Zn$_3$Mg$_4$O$_7$ (space group I4/mmm, #139) was studied in DFT-LDA (remark: doubtful: it includes the strain energy of another functional's geometry), where its formation enthalpy equals -2.52 eV/atom.